Simulation summary

At the r2SCAN-D4//ωB97X-D3(BJ) level, bond scission in a free Ru(N<sub>2</sub>) molecule yielding Ru and N<sub>2</sub> (remark: not checked against measurements; an atom's spin-orbit lowering may be too small) shows a bond dissociation energy at 0 K of 0.96 eV.
At the r2SCAN + dilute-defect thermodynamics level, copper dialuminide (CuAl<sub>2</sub>) in I4/mcm, #140 (0.2 at.% excess Cu) (remark: this method missed its lab check on diffusion in compounds) shows an effective activation energy at 300 °C of diffusion by the Al vacancy, formation plus migration (in the basal plane) of 1.56 eV, an effective activation energy at 300 °C of diffusion by the Cu vacancy, formation plus migration (in the basal plane) of 2.69 eV, an effective activation energy at 300 °C of diffusion by the Al antisite-vacancy pair, formation plus migration (in the basal plane) of 4.14 eV, an effective activation energy at 300 °C of diffusion by the Al interstitial, formation plus migration (in the basal plane) of 2.63 eV and an effective activation energy at 300 °C of diffusion by the Cu interstitial, formation plus migration (in the basal plane) of 2.11 eV.